At the r²SCAN level, ferroelectric sodium nitrite shows a max. k_t² of 1.1 %, a d_33,max of 8.9 pC/N, a maximum longitudinal piezoelectric stress coefficient of 0.11 C m⁻², a maximum effective transverse piezoelectric coefficient e31,f of 0.22 C m⁻², a maximum longitudinal piezoelectric voltage coefficient of 248.8 mV m/N and a maximum energy harvesting figure of merit e31,f²/ε of 1.4 GPa.
According to r²SCAN, CaHNbO4 [P2_1] has a max. k_t² of 19.2 %, a d_33,max of 34.0 pC/N, a maximum longitudinal piezoelectric stress coefficient of 3.44 C m⁻², a maximum effective transverse piezoelectric coefficient e31,f of 3.98 C m⁻², a maximum longitudinal piezoelectric voltage coefficient of 78.8 mV m/N and a maximum energy harvesting figure of merit e31,f²/ε of 46.1 GPa.
According to r²SCAN, BaCaH6Os [F-43m] has a max. k_t² of 11.8 %, a d_33,max of 37.5 pC/N, a maximum longitudinal piezoelectric stress coefficient of 1.07 C m⁻², a maximum longitudinal piezoelectric voltage coefficient of 207.0 mV m/N, a hydrostatic piezoelectric strain constant of 0.0 pC/N and a maximum shear piezoelectric coefficient of 64.9 pC/N.
At the r²SCAN level, sodium orthophosphate [Pmn2_1] shows a max. k_t² of 9.9 %, a d_33,max of 12.8 pC/N, a maximum longitudinal piezoelectric stress coefficient of 0.63 C m⁻², a maximum effective transverse piezoelectric coefficient e31,f of 0.62 C m⁻², a maximum longitudinal piezoelectric voltage coefficient of 238.0 mV m/N and a maximum energy harvesting figure of merit e31,f²/ε of 8.4 GPa.
At the r²SCAN level, Ca2H3O6Sb [P6_3cm] shows a max. k_t² of 34.6 %, a d_33,max of 15.4 pC/N, a maximum longitudinal piezoelectric stress coefficient of 2.09 C m⁻², a maximum effective transverse piezoelectric coefficient e31,f of 0.24 C m⁻², a maximum longitudinal piezoelectric voltage coefficient of 162.2 mV m/N and a maximum energy harvesting figure of merit e31,f²/ε of 0.6 GPa.
At the r²SCAN level, scheelite-type sodium bismuth double tungstate [I-4] shows a max. k_t² of 0.0 %, a d_33,max of 4.4 pC/N, a maximum longitudinal piezoelectric stress coefficient of 0.09 C m⁻², a maximum effective transverse piezoelectric coefficient e31,f of 0.67 C m⁻², a maximum longitudinal piezoelectric voltage coefficient of 15.5 mV m/N and a maximum energy harvesting figure of merit e31,f²/ε of 1.5 GPa.
At the r²SCAN level, BaH7NaOs [C222_1] shows a max. k_t² of 7.3 %, a maximum longitudinal piezoelectric stress coefficient of 0.50 C m⁻² and a hydrostatic piezoelectric strain constant of 0.0 pC/N.
At the r2SCAN+rVV10 level, BrNZn2 [Pna2_1] shows a max. k_t² of 0.8 %, a d_33,max of 5.9 pC/N, a maximum longitudinal piezoelectric stress coefficient of 0.31 C m⁻², a maximum effective transverse piezoelectric coefficient e31,f of 0.54 C m⁻², a maximum longitudinal piezoelectric voltage coefficient of 40.7 mV m/N and a maximum energy harvesting figure of merit e31,f²/ε of 1.6 GPa.